DFT results

When free-standing HfO$_{2}$(111) (cubic P$\bar{4}$3m parent phase, thickness of 5 cation layers) (at -4.5% biaxial strain, bare, held to its symmetry) is calculated with r²SCAN+rVV10 (remark: not checked against measurements; keeps its phase only while its symmetry is held), the mean cation Bader charge in cation layer 1 (counted from the polarization's positive face) is 2.67 e, the mean cation Bader charge in cation layer 2 (counted from the polarization's positive face) is 2.67 e, the mean cation Bader charge in cation layer 3 (counted from the polarization's positive face) is 2.67 e, the mean cation Bader charge in cation layer 4 (counted from the polarization's positive face) is 2.67 e and the mean cation Bader charge in cation layer 5 (counted from the polarization's positive face) is 2.67 e. We ran r²SCAN+rVV10 on an unsupported (101) nanosheet comprising 3 cationic layers of orthorhombic Pca21-Hf$_{0.5}$Zr$_{0.5}$O$_{2}$ ([001] polar axis, Hf and Zr on alternating atomic planes, pristine surfaces identified by the unrelaxed slab's polarization) (remark: not checked against measurements; the film left that phase as it relaxed, and what it became depends on the search) and found that its mean cation Bader charge in cation layer 1 (counted from the polarization's positive face) is 2.57 e, its mean cation Bader charge in cation layer 2 (counted from the polarization's positive face) is 2.63 e and its mean cation Bader charge in cation layer 3 (counted from the polarization's positive face) is 2.58 e.